Simulation summary

r2SCAN with semicore states run on a-InZnO (In:Zn = 5:1), O atom (bonded to 4 In at 2.10 to 2.26 Å), sample 2, generated by quenching, no defect introduced (remark: such values missed their lab check; a learned potential made the glass; the sign means little, as η is near 1) finished: ¹⁷O C_Q = 2.05 MHz
HSE06 on r2SCAN geometries run on a-In–Ga–Zn–O with cation ratio In:Ga:Zn = 1:1:2, In atom (bonded to 6 O at 2.12 to 2.24 Å), sample 5, generated by quenching, no defect introduced (remark: such values missed their lab check, which had only other elements; a learned potential made the glass) finished: QCC C_Q for In-115 = 155 MHz
transition-state theory on HSE06-D3(BJ)//r2SCAN+rVV10 with a CCSD(T) cluster correction run on Si(001)-(2×1):H surface, apart from the reacting sites, reaction GeH4(g) → GeH3* + H* (dissociative adsorption) at the two atoms of one dimer (bare Si and bare Si), slab model with a 2.36 nm² lateral cell (remark: r2SCAN+rVV10 missed its lab check on barriers) finished: log₁₀ of the rate of crossing the barrier from the gas, per free site, in s⁻¹, at p = 1 Torr and T = 400 °C = 1.2, log₁₀ of the rate of crossing the barrier from the gas, per free site, in s⁻¹, at p = 1 Torr and T = 600 °C = 1.7, log₁₀ of the rate of crossing the barrier from the gas, per free site, in s⁻¹, at p = 1 Torr and T = 800 °C = 2.0, log₁₀ of the rate of crossing the barrier from the gas, per free site, in s⁻¹, at p = 1 Torr and T = 1000 °C = 2.2, log k (base 10, s⁻¹) referenced to the adsorbed state, T = 400 °C = 9.1, log k (base 10, s⁻¹) referenced to the adsorbed state, T = 600 °C = 9.8
r2SCAN+rVV10 run on free-standing 2H-MoSe2 monolayer with Bi at the Se site finished: thermodynamically stable charge state with the Fermi level at mid-gap = -1 e
r²SCAN run on hydrogen at an interstitial site near the junction of monoclinic-phase HfO2(001) and amorphous SiO2, 0.6 Å into the monoclinic HfO2 from interface 2, bonded to 1 O at charge +2, bonded to 1 Hf + 1 Si at charge -1 (remark: one site in one model; shallow levels aren't counted; its depth differs with its charge) finished: lowest-energy charge state with the Fermi level at the valence-band maximum of monoclinic HfO2 = 1 e, stable charge with the Fermi level at the CBM of monoclinic HfO2 = -1 e
optB88-vdW//rev-vdW-DF2 run on reaction BH3* + I* → BH2* + HI* on the Mo(110) surface (remark: not checked against measurements) finished: reaction energy with each species adsorbed separately = 2.27 eV
RPBE//rev-vdW-DF2 run on the reaction CH3N(CH3)CH2CHN(CH2)CH3* → CH3N(CH3)CH2CN(CH2)CH3* + H* on Si-terminated NiSi2(111) (remark: not checked against measurements) finished: reaction energy with each species adsorbed separately = 0.17 eV
HSE06-D3//r2SCAN+rVV10 run on HCl adsorbed on α-cristobalite SiO2(101) with 4.9 F per nm², coverage 0.61 per nm², intact (remark: not checked against measurements) finished: energy of adsorption, negative when adsorption is favorable = -0.22 eV
rev-vdW-DF2 run on substitutional Al on the Si site 2.3 Å below the Mo/Si-terminated (110) surface of tetragonal MoSi2 (remark: this method missed its lab check on pure metals) finished: formation energy of substitutional Al on the Si site (referenced to the elemental solids) = 0.24 eV, energy of the impurity at this site relative to the same kind of site 4.5 Å deep (negative means more stable here) = 0.06 eV
HSE06 (relaxed in HSE06) run on oxygen vacancy in 2:1:2 amorphous In-Ga-Zn oxide (In:Ga:Zn cation ratio), mean value over the sites (remark: a learned potential made the glass; probably too shallow; leaves out levels buried in the valence band, so may be too shallow; some of its traps are shallow in r2SCAN, and may ionise in a larger cell) finished: occupied Kohn-Sham defect level with respect to the conduction band edge, charge 0 = -1.26 eV
r2SCAN+rVV10 run on bare W(110) slab, reaction Mo(NMe2)4 → C8H23MoN4* + H* (by C-H scission; Mo(NMe2)4 = tetrakis(dimethylamido)molybdenum), 1.13 nm² of surface per supercell (remark: not checked against measurements; other bonds change too) finished: E(adsorbed products) − E(separated reactants) = -6.15 eV
RPBE at r2SCAN's lattice run on alpha-alumina in R-3c, defect pair of a C atom occupying an O lattice site and a C atom occupying an Al lattice site, charge -1, C1 symmetry, local vibrational mode: the highest of 3, shared by the defect's C and C (remark: its lab check passed, but had no case like this) finished: mode frequency (harmonic) = 1566 1/cm
RPBE + dilute-defect thermodynamics run on titanium trialuminide in I4/mmm, Al-on-Ti antisite, D0₂₂ phase (remark: not checked against measurements) finished: low-T effective defect formation energy, E_f^eff, for the on-stoichiometry crystal = 1.20 eV
ωB97M-V/SMD//B3LYP-D4 with 12 explicit outer waters run on Cl⁻ coordination to aqueous [PtCl3(H2O)]⁻ that releases H2O and forms [PtCl4]²⁻ (remark: this method missed its lab check; the method's mean absolute error on like measurements is 1.8 log units) finished: log10 of the complex formation constant at 25 °C = -0.5, standard Gibbs free energy change for the reaction at 25 °C = 2.9 kJ mol⁻¹
r²SCAN run on a-In–Ga–Zn–O with cation ratio In:Ga:Zn = 1:2:1, In atom (bonded to 5 O at 2.08 to 2.27 Å), sample 3, generated by quenching, no defect introduced (remark: such values missed their lab check, which had only other elements; a learned potential made the glass; the sign means little, as η is near 1) finished: QCC C_Q for In-115 = -111 MHz, quadrupolar asymmetry = 0.96
RPBE//rev-vdW-DF2 run on bond-breaking step that turns adsorbed CH4 into adsorbed CH3 plus hydrogen adatom on Co/Si-terminated CoSi2(110) (remark: not checked against measurements) finished: reaction energy with each species adsorbed separately = 0.35 eV
DD-PBE0 on HSE06 geometries run on monoclinic hafnium oxide, Ni atom occupying a Hf lattice site, charge -1, spin 1/2, about C1 symmetry, nucleus: O with 3 Hf at 2.13 to 2.30 Å and 1 Ni at 2.22 Å, 2.22 Å from the atom with the most spin (remark: the ground state is unsure) finished: isotropic ¹⁷O hyperfine constant A_iso = -8.00 MHz, axial component of the ¹⁷O hyperfine tensor, (A∥ − A_iso)/2 = 1.12 MHz, nuclear quadrupole coupling constant of ¹⁷O = -2.50 MHz, spin density integrated over the atom's Voronoi cell = -0.009 electrons
PBEsol run on Ru(0001) (clean), band of the in-plane vibration of H bonded to three Ru (the higher in wavenumber of 2 such; one mode per cell) at the reacting site before the step Me* + H* → CH4 (earlier: CH4 dissociates at a bond to H), computational cell 1.0 nm² in area (remark: not checked against measurements) finished: infrared band strength per cell for out-of-plane polarisation = 0.0 km/mol
ωB97X-D3(BJ) run on the gas-phase oxidative addition Ru(C2H5)Cp(CO) + CH4 → RuH(C2H5)(CH3)Cp(CO) finished: molar entropy of the transition structure for elementary step 1 of 2 on the singlet PES relative to the separated reactants (298 K, 1 bar) = -87.0 J/(mol K), zero-point energy contribution to the transition-state enthalpy relative to the separated reactants (singlet pathway, step 1 of 2) = 2.3 kJ mol⁻¹
LDA run on Hf0.5Zr0.5O2 + 6.25 at.% Co (cation basis), orthorhombic Pbca, antipolar, with 3.12% of O sites empty to balance the dopant charge, no applied stress, one SQS realization with cell contents Hf15Zr15Co2O62 (remark: not checked against measurements) finished: ΔE relative to the polar Pca2_1 phase = -13.0 meV per formula unit
ωB97M-V//r2SCAN+rVV10 run on O2 adsorbed on the clean, buckled-dimer Ge(100)-p(2×2) surface, coverage 0.78 per nm², reacted: split into 2 × O (on Ge), 1 O-O bond opened (remark: the same calculation in r2SCAN+rVV10 missed its lab check; other products may be lower) finished: E_ads for reactive adsorption from the gas phase (negative if exothermic) = -5.52 eV
HSE06-D3(BJ)//r2SCAN+rVV10 run on amorphous Si3N4 with 4.3 NH2 and 4.3 NH per nm², MoO2Cl2 adsorbed on a full inhibitor layer of CF3C2H4SH (bound by CF3C2H4SH + NH2* → C3H4SF3* + NH3; 3.4 per nm²), less one molecule per cell,, 1.16 nm² cell (remark: not checked against measurements; one patch of a glass that a learned potential made; the reference layer relaxed to a lower form; the slab has a lower form) finished: energy change on adsorption of the intact molecule (negative if bound) = -0.91 eV
r²SCAN run on a-In–Ga–Zn–O with cation ratio In:Ga:Zn = 5:1:3, In atom (bonded to 6 O at 2.04 to 2.30 Å), sample 2, generated by quenching, no defect introduced (remark: such values missed their lab check, which had only other elements; a learned potential made the glass) finished: QCC C_Q for In-115 = -209 MHz, quadrupolar asymmetry = 0.42
r²SCAN run on amorphous In-Ga-Zn oxide (In:Ga:Zn = 4:2:3), O atom (bonded to 2 In and 1 Zn at 1.91 to 2.12 Å), defect-free, quenched sample 5 (remark: such values missed their lab check; a learned potential made the glass) finished: ¹⁷O C_Q = 5.03 MHz, quadrupolar asymmetry = 0.54